Simulation summary

Crystal	Symmetry	Case	Method	Remark	Result
Al,Y-codoped polar orthorhombic (Pca2_1) HfO$_{2}$ with Al on 6.25% and Y on 6.25% of the cation sites and compensating vacancies on 3.12% of the O sites	-	zero stress, single Hf$_{28}$Al$_{2}$Y$_{2}$O$_{62}$ SQS, homogeneous polarization switching via Pbcm, O ions crossing the cation planes	PBEsol	the same calculation in r2SCAN+rVV10 missed its lab check; the polar phase is strongly distorted; real films switch at far lower fields	intrinsic E$_{c}$ from the steepest slope of the path (forward) 15.1 MV/cm; theoretical intrinsic coercivity from the steepest slope of the polarization-reversal path, backward 14.4 MV/cm
methylated a-SiO$_{2}$ representing SiOCH, with surface densities of 2.8 nm⁻² for Si-CH$_{3}$ and 1.4 nm⁻² for OH	-	reaction [C7H5O2]* + Ru(EtCp)2 → EtCp* + [C7H5O2]Ru(EtCp) (Ru(EtCp)2 = bis(ethylcyclopentadienyl)ruthenium) at a full inhibitor layer of benzoic acid (bound by PhCOOH + OH* → C7H5O2* + H2O; 0.7 per nm²), supercell area of 1.45 nm²	HSE06-D3(BJ)//r2SCAN+rVV10	not checked against measurements; a higher saddle may lie on the way; from a constrained structure, not a true saddle; one patch of a glass that a learned potential made; the slab may have a lower form	transition-state energy relative to the separated reactants 3.42 eV; E$_{a}$ from the adsorbed state 4.34 eV
monoclinic HfO$_{2}$	No. 14	point defect Au$_\text{Hf}$, net magnetization 1 μB (q = -2), 0 μB (q = -3)	DD-r2SCAN	it has rearranged away from the named sites; one vibration describes it poorly; such values missed their lab check	Huang–Rhys factor in charge state -2, starting from the geometry of charge state -3 100; effective vibrational quantum ħΩ at charge -2 along the generalized coordinate Q between charge states -2 and -3 20 meV; Huang–Rhys factor in charge state -3, starting from the geometry of charge state -2 83; effective vibrational quantum ħΩ at charge -3 along the generalized coordinate Q between charge states -2 and -3 17 meV; PL band width W(0 K) for electron capture by the -2 state 0.38 eV
amorphous multicomponent oxide with In, Ga and Zn cations in a mole ratio of 2:3:1	-	O atom (bonded to 3 Ga at 1.87 to 1.99 Å), pristine, quenched model 2	LAK on r2SCAN geometries	such values missed their lab check; a learned potential made the glass	¹⁷O QCC (C_Q) 5.29 MHz
amorphous AlF3	-	reaction Al* + 3 F* + 2 Hhfac(g) → Al vacancy + AlF(hfac)2(g) + 2 HF(g) at a top Al atom (originally bonded to 5 F), 1.39 nm² cell	rev-vdW-DF2//r2SCAN+rVV10	r2SCAN+rVV10 missed its lab check on which materials etch; one site of one small amorphous model	total reaction energy per atom removed 2.86 eV
InGaZnO$_{4}$ (amorphous, quench rate = 270 K/ps)	-	O atom (of a hydroxyl; neighbours In at 2.19 Å (which has 6 O), In at 2.19 Å (6 O), In at 2.42 Å (3 O); H at 0.983 Å; 0.98 Å from the defect) at interstitial H (charge -1; as a hydroxyl; nearest metals In at 2.6 Å, In at 2.7 Å, Ga at 2.8 Å, In at 2.8 Å and In at 3.0 Å)	HSE06 on r2SCAN geometries	such values missed their lab check; a learned potential made the glass; metals trap two of the electrons, and in HSE06 such forms are almost never as stable as charge +1; includes a lasting rearrangement of the glass	¹⁷O QCC (C_Q) -5.60 MHz; electric-field-gradient (EFG) asymmetry η 0.82
GaP	No. 216	intrinsic stacking fault (ISF) on (111), ε$_{⊥}$ = −3% (tension positive), energies as enthalpies at the resulting constant normal stress	r2SCAN	not checked against measurements	planar fault energy 70.5 mJ/m²
Ag substituting for Al at the Σ3 (112)[1$\bar{1}$0] symmetric tilt grain boundary in CsCl-type NiAl	-	with 2.49 solute atoms per square nanometre	LAK + Landauer transport	the same calculation in r2SCAN missed its lab check on pure metals' clean boundaries; may not be converged	RA_doped − RA_clean 0.045 fΩ m²; ASR (area-specific resistance) 0.351 fΩ m²; average electron reflection coefficient 26.8 %; conductance per area from the Landauer formula 0.7649 ×10¹⁵ S/m²
clean (111) surface of copper	-	reaction Ru(tmm)(CO)3 → Ru(CO)3* + tmm* (Ru(tmm)(CO)3 = tricarbonyl(trimethylenemethane)ruthenium) at a full inhibitor layer of 1-octanethiol (bound by OctSH → C8H17S* + ½ H2; 6.1 per nm²), less one molecule per cell,, 1.48 nm² slab cell, gas phase at 10 Pa	transition-state theory on rev-vdW-DF2//r2SCAN+rVV10	not checked against measurements; from a constrained structure, not a true saddle; the final products' energy is unknown; the inhibitors move aside, over an unknown barrier; with estimated vibrations	log10 of the site-normalized net reaction rate in s⁻¹ at 150 °C, with competing channels neglected -39.1; log10 of the site-normalized net reaction rate in s⁻¹ at 250 °C, with competing channels neglected -31.7; log10 of the site-normalized net reaction rate in s⁻¹ at 350 °C, with competing channels neglected -26.6
diamond (C)	-	point defect Fe$_\text{i}$, charge state 0, 2 unpaired spins, defect concentration 1e20 cm⁻³	r2SCAN + T-matrix and Boltzmann transport	this method missed its lab check; leaves out scattering by the defect's spin or reorientation	average inverse relaxation time for phonon-defect scattering at 4 THz (force-constant change ΔK only) 1.8 ns⁻¹; average inverse relaxation time for phonon-defect scattering at 6 THz (force-constant change ΔK only) 12 ns⁻¹; average inverse relaxation time for phonon-defect scattering at 8 THz (force-constant change ΔK only) 55 ns⁻¹; average inverse relaxation time for phonon-defect scattering at 12 THz (force-constant change ΔK only) 250 ns⁻¹; average inverse relaxation time for phonon-defect scattering at 16 THz (force-constant change ΔK only) 220 ns⁻¹; average inverse relaxation time for phonon-defect scattering at 24 THz (force-constant change ΔK only) 200 ns⁻¹
Si(100)-(2×1), with one H on each dimer atom	-	etch step (*O)(*Si)(*SiH)SiH + HCl(g) → (*O)(*Si)SiHCl + *SiH2 (HCl breaking the Si-Si dimer bond; O inserted in one of its back bonds), 1.18 nm² cell	transition-state theory on rev-vdW-DF2//r2SCAN+rVV10	r2SCAN+rVV10 missed its lab check on barriers	log10(rate/s⁻¹) per free site, from the gas at 1 Torr and 25 °C -15.9; log10(rate/s⁻¹) per free site, from the gas at 1 Torr and 250 °C -7.7; log10(rate/s⁻¹) per free site, from the gas at 1 Torr and 600 °C -3.2; log10 of the rate coefficient in s⁻¹ for crossing the activation barrier from the adsorbed state, 25 °C -10.8; log10 of the rate coefficient in s⁻¹ for crossing the activation barrier from the adsorbed state, 250 °C -0.8; log10 of the rate coefficient in s⁻¹ for crossing the activation barrier from the adsorbed state, 600 °C 4.5
CHCH2CH2C adsorbed on Ru(0001)	-	-	rev-vdW-DF2	this method missed its lab check	E$_{f}$ (vs. CH$_{4}$(g), H$_{2}$(g)) 2.59 eV
copper–germanium neutral-atom pair in isolation	-	head-on impact, CM-frame energies, lowest electronic state obtained	scalar-relativistic MP2	not checked against measurements	minimum internuclear distance at a collision energy of 1 eV 1.687 Å; minimum internuclear distance at a collision energy of 3 eV 1.603 Å; minimum internuclear distance at a collision energy of 10 eV 1.436 Å; minimum internuclear distance at a collision energy of 30 eV 1.229 Å; minimum internuclear distance at a collision energy of 100 eV 0.994 Å; minimum internuclear distance at a collision energy of 300 eV 0.786 Å
ligand-loss step on N/Ti-terminated TiN(100) (Ti(HN(CH$_{3}$)$_{2}$)(NH)* → Ti(NH)* + HN(CH$_{3}$)$_{2}$*)	-	-	harmonic transition-state theory on optB88-vdW//rev-vdW-DF2	the same calculation in rev-vdW-DF2 missed its lab check on barriers	decadic logarithm of the forward rate coefficient in s⁻¹ at 200 °C 3.0; decadic logarithm of the forward rate coefficient in s⁻¹ at 300 °C 4.6; decadic logarithm of the forward rate coefficient in s⁻¹ at 400 °C 5.8; log10 of the reverse rate constant in s⁻¹ at 300 °C, per site at unit coverages 8.5
β-Si$_{3}$N$_{4}$	No. 176	P$_\text{Si}$-O$_\text{i}$, most stable geometry for each charge state	DD-r2SCAN	the supercell may bias an open shell's anisotropy; not checked against measurements	lowest eigenvalue of the elastic dipole tensor in charge state 0 (positive for lattice expansion) -9.9 eV; intermediate principal elastic dipole component, charge 0 (sign convention: positive = expansive) 7.5 eV; largest principal value of the elastic dipole tensor in charge state 0 (positive for lattice expansion) 11.7 eV
pristine molybdenum (110) substrate	-	N atom (in C2H6N; bonded to 2 C, and to 2 Mo of the surface) of reacted Mo(NtBu)2(NMe2)2 (split into C10H24MoN3 (on Mo) and C2H6N (on Mo)), coverage 0.65 × 10¹⁴ cm⁻²	RPBE ΔSCF on r2SCAN+rVV10 geometries	its lab check passed, but had no case like this; other products may be lower	binding energy E$_{b}$ of the nitrogen 1s level with respect to the Fermi energy after calibration to one experimental line 398.50 eV